Al₄Ge₄STe₃ (space group Pm) by r2SCAN+D3(BJ) -> hole effective mass (harmonic mean over directions) 0.415 m_0
MoNiAg2Al6 (space group Amm2), -3% uniaxial strain along [100] by DFT (r2SCAN) -> theoretical energy gap 0.0 eV
AlPuRh (space group P6̄2m) by mBEEF (remark: not the ground state; doubtful: it includes the strain energy of another functional's geometry) -> formation energy per atom -0.8 eV atom⁻¹
Fe₂Pt (space group C2/m) by PET-OMat-S (machine-learned potential) -> mean atomic volume 13 Å³ per atom
Ba8Sn3GeP8 (space group P1), -0.8% biaxial strain in the (001) plane by hybrid DFT (HSE06) -> theoretical energy gap 0.8 eV
CuSnGeO5 (space group C2/c) by SevenNet-l3i5 (machine-learned potential) -> isotropic shear modulus μ (Hill approximation) 40.36 GPa, polycrystalline Young's modulus (Hill) 106.5 GPa, Hill-averaged Poisson ratio 0.320, longitudinal sound velocity vl (polycrystalline) 5.234 km/s, aggregate shear-wave velocity VS 2.696 km/s, elastic-constant Debye temperature TD 387.1 K
Ge₂Se₃Sn₄Te₃ (space group P2/m), -1% isotropic strain within the (001) plane by DFT (LDA) -> mean atomic volume 26 Å³ per atom
C₂H₆Se₆ (space group P2₁/c), pressure: 2 GPa by HSE06+D3(BJ) -> mean atomic volume 15 Å³ per atom
NbNi₂ (space group Fd3̄m), -1.6% isotropic strain within the (001) plane by PET-OMat-S (machine-learned potential) -> strain energy Es 6.399 meV atom⁻¹, average in-plane normal stress (+ tensile, − compressive) -5.061 GPa
B2 CoGa, under uniaxial strain of +2.4% in the [001] direction by HISS -> N(E) within ~0.2 eV of EF 0.289 states/eV per atom, Fermi velocity averaged over the Fermi surface 3.322 10⁵ m/s
Li4Nb4SO7 (space group Cm), +1.5% biaxial strain in the (001) plane by DFT-PBEsol -> me* 2.55 m_0
CGe₅Sn₆ (space group P3m1) by PET-MAD-S 1.6 (machine-learned potential) (remark: without LO-TO splitting) -> highest phonon wavenumber at q = 0 (without LO–TO splitting) 545 cm⁻¹